orthorhombic BaTiF6 [#67] by r²SCAN+D3(BJ) -> atomic volume 13.7 Å³ per atom